Calculated properties

crystal, case, functional, remark, "log10 of the reactive sticking coefficient at 300 °C, neglecting site blocking by the layer"
surface reaction CH3CH2I(ads) → C2H5(ads) + I(ads) on Rh(111) precovered with 1.9 ethylcyclopentadienyl groups per nm², 1.57 nm² cell, harmonic transition-state theory on r2SCAN+rVV10//rev-vdW-DF2, the same calculation in rev-vdW-DF2 missed its lab check on clean surfaces' barriers; any barrier to entering the layer is left out; the slab's lower magnetic state isn't used, 0.0
dissociation of adsorbed HCOOH to adsorbed HCOO and H on Ir(211) with 1.6 preadsorbed acetylacetonate ligands per nm², "1.82 nm² cell, acac: acetylacetonate", harmonic transition-state theory on r2SCAN+rVV10//rev-vdW-DF2, "the same calculation in rev-vdW-DF2 missed its lab check on clean surfaces' barriers; the layer has a lower arrangement that the search missed; counts from the reactant's rearranged layer; the top may be too high, as its layer is in a higher form than the reactant's; the search may have missed a lower arrangement of the layer; any barrier to entering the layer is left out", 0.0
Mo(CH2CHCHCH2)3(a) → Mo(CH2CHCHCH2)2(CH2CHCHCH)(a) + H(a) on the Mo(110) surface with a preadsorbed oxygen density of 11.4 atoms/nm², 1.75 nm² cell, harmonic transition-state theory on r2SCAN+rVV10//rev-vdW-DF2, "the same calculation in rev-vdW-DF2 missed its lab check on clean surfaces' barriers; the layer has a lower arrangement that the search missed; a lower path may have been missed; any barrier to entering the layer is left out; may be too fast, as any rise to the separated fragments isn't counted", 0.0
dissociation of adsorbed SiH(CH3)3 to adsorbed Si(CH3)3 and H on Ru(0001) with 2.5 preadsorbed acetylacetonate ligands per nm², "1.59 nm² cell, acac: acetylacetonate", harmonic transition-state theory on optB88-vdW//rev-vdW-DF2, "the same calculation in rev-vdW-DF2 missed its lab check on clean surfaces' barriers; the barrier may be far too high, as the top wasn't joined to the reactant; any barrier to entering the layer is left out; no saddle, as the path falls straight to the products; may be too fast, as any rise to the separated fragments isn't counted", -1.6